Calculated properties

amorphous InGaZnO4 generated with a cooling rate of 3 K/ps, Zn atom (with a share of the trapped electrons; neighbours O at 2.01, 2.01 and 2.01 Å; nearest metal In at 2.57 Å; 4.3 Å from the defect) at interstitial H (charge -1; as a hydroxyl; nearest metals Ga at 2.4 Å, In at 2.4 Å, Zn at 2.4 Å, In at 2.7 Å and Ga at 3.4 Å)
functional: HSE06 ΔSCF on r2SCAN geometries
remark: not checked against measurements; a learned potential made the glass; metals trap two of the electrons, and in HSE06 such forms are almost never as stable as charge +1; includes a lasting rearrangement of the glass; without the cell's charged background, about 0.2 eV higher per unit of positive charge
core-level Zn 2p binding-energy shift (relative to its element's mean in the defect-free film): -0.01 eV

amorphous In-Ga-Zn-O (In:Ga:Zn = 1:1:4), Zn atom (with a share of the trapped electrons; neighbours O at 1.87, 2.00 and 2.49 Å; nearest metal Zn at 2.48 Å; 1.58 Å from the defect) at an O vacancy holding one H (charge -1; as H on metal; the missing O was bonded to 1 In, 1 Ga and 2 Zn; nearest metals Zn at 1.6 Å, In at 1.6 Å, Zn at 2.1 Å, Zn at 2.4 Å and Ga at 2.9 Å)
functional: r2SCAN ΔSCF
remark: not checked against measurements; a learned potential made the glass; it may ionize in a larger cell; metals trap two of the electrons, and in HSE06 such forms are almost never as stable as charge +1; without the cell's charged background, about 0.2 eV higher per unit of positive charge
core-level Zn 2p binding-energy shift (relative to its element's mean in the defect-free film): 0.07 eV

amorphous In-Ga-Zn-O (In:Ga:Zn = 5:1:6), Zn atom (neighbours O at 2.00, 2.00, 2.02, 2.05 and 2.44 Å; nearest metal Zn at 2.90 Å; 2.25 Å from the defect) at an O vacancy (charge +2; the missing O was bonded to 2 In and 2 Zn; nearest metals Zn at 2.3 Å, In at 2.4 Å, Zn at 2.5 Å, In at 2.6 Å and Zn at 3.0 Å)
functional: r2SCAN ΔSCF
remark: not checked against measurements; a learned potential made the glass; without the cell's charged background, about 0.2 eV higher per unit of positive charge
core-level Zn 2p binding-energy shift (relative to its element's mean in the defect-free film): 0.42 eV

amorphous In-Ga-Zn oxide (In:Ga:Zn = 5:1:3), Zn atom (neighbours O at 1.88, 1.97, 1.98 and 2.17 Å; nearest metal In at 2.90 Å; 3.97 Å from the defect) at interstitial H (charge +1; as a hydroxyl; nearest metals In at 2.5 Å, In at 2.5 Å, In at 3.0 Å, In at 3.0 Å and In at 3.0 Å)
functional: r2SCAN ΔSCF
remark: not checked against measurements; a learned potential made the glass; without the cell's charged background, about 0.2 eV higher per unit of positive charge
core-level Zn 2p binding-energy shift (relative to its element's mean in the defect-free film): 0.20 eV

amorphous In-Ga-Zn-O (In:Ga:Zn = 1:3:2), random atom, defect-free
functional: LAK ΔSCF on r2SCAN geometries
remark: not checked against measurements; a learned potential made the glass
core-level Zn 2p binding-energy shift (relative to its element's mean in the defect-free film, mean over the 6 sites where it's bonded to 5 O): 0.00 eV

amorphous In-Ga-Zn-O (In:Ga:Zn = 2:1:1), Zn atom (neighbours O at 1.91, 1.92, 1.94 and 2.04 Å; nearest metal Zn at 2.86 Å; 2.08 Å from the defect) at an O vacancy (charge +2; the missing O was bonded to 3 In and 1 Zn; nearest metals Zn at 2.1 Å, In at 2.2 Å, In at 2.8 Å, In at 2.9 Å and Ga at 3.1 Å)
functional: r2SCAN ΔSCF
remark: not checked against measurements; a learned potential made the glass; includes a lasting rearrangement of the glass; without the cell's charged background, about 0.2 eV higher per unit of positive charge
core-level Zn 2p binding-energy shift (relative to its element's mean in the defect-free film): 0.43 eV

amorphous In-Ga-Zn-O (In:Ga:Zn = 3:1:2), Zn atom (neighbours O at 1.89, 2.03 and 2.08 Å; H at 1.63 Å; nearest metal Ga at 2.99 Å; 1.63 Å from the defect) at an O vacancy holding two H (charge 0; as two H on metals; the missing O was bonded to 1 In, 1 Ga and 2 Zn; nearest metals Zn at 1.9 Å, Ga at 1.9 Å, Zn at 2.2 Å, In at 2.8 Å and Ga at 3.4 Å)
functional: r2SCAN ΔSCF
remark: not checked against measurements; a learned potential made the glass
core-level Zn 2p binding-energy shift (relative to its element's mean in the defect-free film): -0.05 eV

amorphous In-Ga-Zn oxide (In:Ga:Zn = 4:2:3), nearest metal to an H on metal at interstitial H (charge -1)
functional: HSE06 ΔSCF on r2SCAN geometries
remark: not checked against measurements; a learned potential made the glass; without the cell's charged background, about 0.2 eV higher per unit of positive charge; some sites include a lasting rearrangement of the glass; most sites probably have a lower form
core-level Zn 2p binding-energy shift (relative to its element's mean in the defect-free film, lowest of 7 sites where that is Zn): -0.41 eV
core-level Zn 2p binding-energy shift (relative to its element's mean in the defect-free film, highest of 7 sites where that is Zn): 0.18 eV
core-level Zn 2p binding-energy shift (relative to its element's mean in the defect-free film, mean over the 4 sites where it's bonded to 3 O and 1 H): 0.06 eV
core-level Zn 2p binding-energy shift (relative to its element's mean in the defect-free film, mean over the 3 sites where it's bonded to 4 O and 1 H): -0.24 eV